Calculated properties

α-cristobalite SiO₂(101) with single silanols (one OH per surface Si) at 4.9 per nm², reaction O-SiH(NMe2)2* + NH3 → O-SiH(NH2)(NMe2)* + HNMe2 (co-reactant's ligand exchange; following O-H* + SiH(NMe2)3 → O-SiH(NMe2)2* + HNMe2; the grafted Si is bonded to one O of the surface), 1.63 nm² surface cell | rev-vdW-DF2//r2SCAN+rVV10 (remark: not checked against measurements) | adsorption energy before reaction (negative if bound): -0.66 eV | reaction energy (from the separated reactants to the separated products): 0.27 eV | reaction energy (from the separated reactants to the separated products, at the best site found): -0.06 eV | reaction energy (from the separated reactants to the adsorbed products, before desorption): -0.46 eV | desorption energy of the gaseous product: 0.74 eV